Calculated properties

## gaseous c-Si6H12⁺, doublet, cation of: cyclohexasilane
ωB97X-D3(BJ) results
Hirshfeld q_min(SiH2): 0.10 e
highest sum of Hirshfeld atomic charges within one SiH2 group: 0.25 e
minimum stockholder (Hirshfeld) spin population summed over the atoms of one SiH2 group: 0.01
highest Hirshfeld spin population among the SiH2 groups: 0.34